DFT results

[DFT-LDA] Li2MgCdAs2 (space group P-4m2): V/N = 19.2 Å3/atom
[DFT (PBEsol)] intermetallic La4YGa5 (space group P4/mmm): V/N = 24.8 Å3/atom